Calculated properties

Compound, System, Theory, Remark, Result
zinc-blende SiC, "silicon-site manganese, M_tot = 4 μ_B at q = -1, M_tot = 5 μ_B at q = -2", HISS, such values missed their lab check, emission bandwidth at 0 K for hole capture by a center of charge -2 0.36 eV
m-ZrO2, "zirconium-site yttrium next to zirconium-site aluminum, charge -2, atom: O with 1 Al at 1.87 Å, 1 Zr at 2.08 Å and 1 Y at 2.25 Å, 1.9 Å from the defect", DFT (r2SCAN), -, ground-state q_Bader(O) -1.45 e; Δq_Bader(O) relative to the pristine bulk -0.15 e
"HfO2(-111) (monoclinic, hydroxylated, 2.3 terminal OH nm⁻² + 2.3 bridging OH nm⁻²)", "surface Hf atom (bonded to 6 O and H, and to C of the adsorbate; 1.6 Å below the adsorbate-free surface's top heavy atom) beside intact adsorbed HfCp2Me2, adsorbed at a surface density of 0.76 × 10¹⁴ per cm²", r2SCAN ΔSCF on r2SCAN+rVV10 geometries, "its lab check passed, but had no case like this; its calibration, in a metal, may not carry over; less sure for a transition metal in a compound", BE(Hf 4f7/2) relative to E_vac of the surface prior to adsorption (single-line experimental calibration) 21.50 eV
clean h-La2O3(0001) surface, "band of the antisymmetric La-O stretch of O bonded to Hf and three La (one mode per cell) at the reacting site after the step HfCl4 → HfCl3* + Cl*, A_cell = 1.2 nm²", r2SCAN+rVV10, "not checked against measurements; other bonds also changed, which the equation doesn't show; the product may have lower forms; less sure, as it couples to atoms that were held", IR band intensity per simulation cell (electric field along the surface normal) 5.4 km/mol